Simulation summary

| crystal | case | theory | remark | result |
|---|---|---|---|---|
| the reaction MoO2Br2* → MoO2Br* + Br* on Mo(110) precovered with 3.6 C2H5 per nm² | 1.12 nm² cell | harmonic transition-state theory on rev-vdW-DF2 | this method missed its lab check on clean surfaces' barriers; the layer rearranges into a higher form than its reference, and a lower one may exist; the barrier may be too high, as the path starts above the reactants' lowest state; the saddle has no imaginary mode on a rigid slab; may be too fast, as any rise to the separated fragments isn't counted | log10(k1/s⁻¹), forward step, T = 200 °C 3.6; log10(k1/s⁻¹), forward step, T = 300 °C 5.1; log10(k1/s⁻¹), forward step, T = 400 °C 6.2 |
| the reaction Ru(EtCp)2* → Ru(cyclo[C(CHCH3)CHCHCHCH])(EtCp)* + H* on Ru(0001) precovered with 3.8 NH per nm² | 1.59 nm² cell | harmonic transition-state theory on optB88-vdW//rev-vdW-DF2 | the same calculation in rev-vdW-DF2 missed its lab check on clean surfaces' barriers; may be too fast, as any rise to the separated fragments isn't counted | log10(k1/s⁻¹), forward step, T = 200 °C 5.8; log10(k1/s⁻¹), forward step, T = 300 °C 7.0; log10(k1/s⁻¹), forward step, T = 400 °C 7.9 |
| the reaction BH2* → BH* + H* on Ir(211) | - | harmonic transition-state theory on optB88-vdW//rev-vdW-DF2 | the same calculation in rev-vdW-DF2 missed its lab check on barriers | log10(k1/s⁻¹), forward step, T = 200 °C 13.0; log10(k1/s⁻¹), forward step, T = 300 °C 13.1; log10(k1/s⁻¹), forward step, T = 400 °C 13.1; log₁₀(k_−1/s⁻¹), reverse step, per site with θ = 1 for each reacting adsorbate, T = 300 °C 5.6 |
| the reaction cyclo[CCHCHCHCHCH]* → cyclo[CCCHCHCHCH]* + H* on Si-terminated C54-TiSi2(111) | - | harmonic transition-state theory on RPBE//rev-vdW-DF2 | - | log10(k1/s⁻¹), forward step, T = 200 °C 0.7; log10(k1/s⁻¹), forward step, T = 300 °C 2.8; log10(k1/s⁻¹), forward step, T = 400 °C 4.3; log₁₀(k_−1/s⁻¹), reverse step, per site with θ = 1 for each reacting adsorbate, T = 300 °C 2.8 |
| the reaction CH3C* + O* → CH2C* + OH* on Rh(111) | - | harmonic transition-state theory on RPBE//rev-vdW-DF2 | - | base-10 logarithm of the per-site forward rate constant in s⁻¹ at 200 °C and unit coverages -2.6; base-10 logarithm of the per-site forward rate constant in s⁻¹ at 300 °C and unit coverages 0.1; base-10 logarithm of the per-site forward rate constant in s⁻¹ at 400 °C and unit coverages 2.0; log₁₀(k_−1/s⁻¹), reverse step, per site with θ = 1 for each reacting adsorbate, T = 300 °C 6.3 |